Computed values

AlH2(CH3)* → AlH(CH3)* + H* on Al/Cu-terminated η2-CuAl(001) (axes b < c < a) | rev-vdW-DF2 (remark: this method missed its lab check) | forward barrier Ea,fwd, referenced to the adsorbed reactant 0.64 eV | apparent activation energy relative to the gas-phase reactant -1.58 eV
the reaction Mo((CH3)3CN)2(N(CH3)2)2* → Mo((CH3)3CN)2(CH3NCH2)(N(CH3)2)* + H* on Mo(321) precovered with 3.0 N(CH3)2 per nm², 1.67 nm² cell | optB88-vdW//rev-vdW-DF2 (remark: the same calculation in rev-vdW-DF2 missed its lab check on clean surfaces' barriers; the program warned about an electronic state; an adsorbed state may be short-lived; further bonds break past the saddle) | forward barrier Ea,fwd, referenced to the adsorbed reactant 1.47 eV